Computed values

compound	symmetry	theory	remark	excess enthalpy over a mechanical mixture of I-4m2 LuCuCoP2 and I-4m2 LuCuCoAs2 [meV atom⁻¹]
Lu2Cu2Co2As3P	C2	SevenNet-l3i5 (machine-learned potential)	doubtful: the cell and its end members may not have kept one structure	-5.310